DFT results

compound & space group & system & method & surface energy [J/m2] \\
\hline
titanium vanadium carbide Ti2V2C3 & C2/m, No. 12 & (001) facet & r2SCAN & 2.54 \\